First-principles data

crystal & symmetry & system & theory & remark & result \\
\hline
MnPt$_2$Al$_4$ (10$\bar{1}$1) surface & R$\bar{3}$m & 10.8 Å film & DFT-PBEsol & - & work function φ 4.4 eV \\
CuZn$_2$AlTe$_4$ & I$\bar{4}$2m & substitutional Sn impurity at the Al site, 1 in 5 & DFT-HSE06 & - & theoretical widest DOS gap near the Fermi level E$_F$ 0.809 eV; theoretical energy gap between occupied and unoccupied states 0.416 eV; net spin magnetic moment per cell 1 μB; highest spin magnetic moment among all atomic sites 0.137 μB \\
Ti$_2$W$_{10}$AlCu$_3$ & Fmm2 & - & DFT-r2SCAN & - & theoretical band gap 0.0 eV \\
Cr$_4$Ru$_8$Be$_3$Sn & Pm$\bar{3}$m & - & DFT-PBEsol & - & transverse elastic wave velocity in the polycrystal 3.307 km s⁻¹; Θ$_D$ (elastic) 476.9 K \\
MgScNi & - & (001)-oriented slab, about 8 Å thick (on the ordered crystal's own axes) & DFT-r2SCAN & - & DOS near E$_F$ (about ±0.2 eV) 0.835 states/eV per atom \\
InBSb$_2$ (11$\bar{2}$0) surface & P3m1 & 8.1 Å film & DFT-HSE06 & - & theoretical smallest direct gap 0.984 eV \\
KAuBr$_3$ (100) surface & C2/m & 16.2 Å film & DFT-PBEsol & - & EA 5.0 eV \\
ZnGaBi & F$\bar{4}$3m & neutral Zn-on-Bi antisite defect, 24-atom cell, from the pure elements & optB88-vdW & doubtful: it includes the strain energy of another functional's geometry & ΔE$_f$ 0.1 eV \\
ordered In$_{0.875}$Al$_{0.125}$As & R3m & neutral interstitial In, 48-atom cell, from the pure elements & DFT-PBEsol & - & ΔE$_f$ 2.3 eV \\
HgZn$_2$SSe$_2$ (010) surface & Cm & 4.0 Å film & HISS & - & EA 3.4 eV \\
PdIn$_2$ (010) surface & Fddd & 9.8 Å film & DFT-r2SCAN & - & surface formation energy 0.8 J/m² \\
TiRu$_2$Ge & - & (110)-oriented slab, about 8 Å thick, with Si for the outermost Ge & DFT-PBEsol & - & DOS near E$_F$ (about ±0.2 eV) 0.544 states/eV per atom \\
TaCo$_2$ & Fd$\bar{3}$m & - & OFR2 & doubtful: it includes the strain energy of another functional's geometry & formation energy -0.2 eV/atom \\
In2Ga3PAs4 & Cm & neutral As vacancy (next to 2 Ga and 2 In), 30-atom cell & DFT (LDA) & doubtful & net spin magnetic moment per cell 0.003 μB; highest spin magnetic moment among all atomic sites 0.001 μB \\
CaAu10Ag2 & P-1 & Mg substituting for Ag, 1 in 4 & r²SCAN+SOC & - & DOS near E$_F$ (about ±0.4 eV) 0.263 states/eV per atom \\
Zn$_2$SiO$_4$ & I$\bar{4}$2d & substitutional Ni impurity at the Zn site, 1 in 8 & DFT-r2SCAN & - & net spin magnetic moment per cell 2 μB; highest spin magnetic moment among all atomic sites 1.670 μB \\